{"compound": "Pb2SSe", "space_group": "No. 123", "method": "PBE", "energy relative to the R3m structure [meV/atom]": -171.1}
{"compound": "PtCo3Si4", "space_group": "No. 146", "method": "PET-OMat-S (machine-learned potential)", "lowest optical phonon at the zone centre (negative if imaginary) [cm⁻¹]": 99.44}
{"compound": "ZnCdS2", "space_group": "No. 156", "method": "PBEsol", "volume [Å³/atom]": 21.8}
{"compound": "HfZrO4", "space_group": "C2/m", "method": "r²SCAN", "remark": "doubtful", "hole mass (harmonic mean over directions) [m_e]": 5.316}
{"compound": "LiLa", "space_group": "No. 221", "method": "r²SCAN+rVV10", "energy of formation [eV/atom]": 0.15}
{"compound": "Ta2TiCN2", "space_group": "No. 187", "method": "PBE", "density of states within about 0.2 eV of the Fermi level [states/eV per atom]": 0.484, "spin polarisation near the Fermi level [%]": 6.78, "largest spin moment on one atom [μB]": 0.678}
{"compound": "GaInN2", "space_group": "No. 166", "method": "r²SCAN", "lowest optical phonon at the zone centre (negative if imaginary) [cm⁻¹]": 127.1}
{"compound": "MoSeTe", "system": "freestanding sheet, isotropic in-plane strain of +2%", "method": "PBE", "remark": "without LO-TO splitting", "top optical phonon [cm-1]": 307}
{"compound": "PbSnO2", "space_group": "No. 36", "system": "+4.5% isotropic strain within the (001) plane", "method": "r²SCAN", "remark": "doubtful", "hole mass (harmonic mean over directions) [m_e]": 1.961}
{"compound": "AlB4N5", "space_group": "No. 160", "method": "GFN1-xTB (tight binding)", "shear modulus (Hill average) [GPa]": 211.0, "Young's modulus (Hill average) [GPa]": 510.2, "elastic constant C11 [GPa]": 613.0, "elastic constant C12 [GPa]": 134.8, "elastic constant C13 [GPa]": 120.1}
{"compound": "AlGaN2", "space_group": "No. 156", "system": "P3m1 atomic arrangement with 38% mixed pairs", "method": "PBEsol", "energy of formation [eV/atom]": -1.07}
{"compound": "HfTiSi4", "space_group": "No. 22", "method": "PBE", "density [g/cm³]": 6.139, "mean distance to the nearest neighbour [Å]": 2.594, "lattice constant a [Å]": 4.941, "lattice constant b [Å]": 8.474, "lattice constant c [Å]": 8.752, "mean distance from the Hf site to its 10 nearest neighbours [Å]": 2.757}
{"compound": "CdMg4O5", "space_group": "Cm", "method": "PBEsol", "energy of formation [eV/atom]": -2.34}
{"compound": "W3S5Se", "system": "freestanding sheet, uniaxial Δa/a_0 = +2.25%, with a the shortest lattice vector", "method": "r²SCAN", "remark": "doubtful", "ionization energy [eV]": 5.60}
{"compound": "CsCl-type thallous bromide", "space_group": "No. 221", "method": "optB86b-vdW", "hole mass (harmonic mean over directions) [m_e]": 0.363, "expt.": "hole mass = 0.7 m_e (cubic, polaron)"}
{"compound": "hcp tin", "space_group": "No. 194", "system": "under 3 GPa pressure", "method": "LDA", "density of states within about 0.2 eV of the Fermi level [states/eV per atom]": 0.506}
{"compound": "HfMo2ReS8", "space_group": "P3m1", "method": "PBE+D3(BJ)", "lattice constant a [Å]": 3.256, "lattice constant c [Å]": 23.78, "density [g/cm³]": 6.184, "mean distance to the nearest neighbour [Å]": 2.433, "shortest distance from S to its first shell of neighbours [Å]": 2.389, "longest distance from S to its first shell of neighbours [Å]": 2.504}
{"compound": "GaAlPSb", "space_group": "P3m1", "method": "LDA", "remark": "without LO-TO splitting", "top optical phonon [cm-1]": 386}
{"compound": "GaInS2", "space_group": "No. 187", "system": "+1% isotropic strain within the (0001) plane", "method": "PET-OMAD-S+D3(BJ) (machine-learned potential)", "energy relative to the unstrained cell [meV/atom]": 1.484, "mean in-plane stress, positive in tension [GPa]": 1.055}
{"compound": "SnSSe", "space_group": "No. 156", "method": "PBE+D3(BJ)", "energy of formation [eV/atom]": -0.44}
{"compound": "Zr3TiN2", "space_group": "Pm", "system": "-2.4% biaxial strain in the (010) plane", "method": "PET-MAD-S 1.6 (machine-learned potential)", "volume [Å³/atom]": 14.6}
{"compound": "ZrHfGe2O8", "space_group": "No. 89", "system": "-2.4% isotropic strain within the (001) plane", "method": "PET-OMAD-S (machine-learned potential)", "volume [Å³/atom]": 9.8}
{"compound": "HfSi2N4", "space_group": "No. 6", "system": "in the GeSi2N4 lattice", "method": "HSE06@PBE", "computed smallest direct gap [eV]": 3.497}
{"compound": "V3TiO8", "space_group": "No. 10", "method": "SevenNet-0 (machine-learned potential)", "remark": "without LO-TO splitting", "top optical phonon [cm-1]": 703}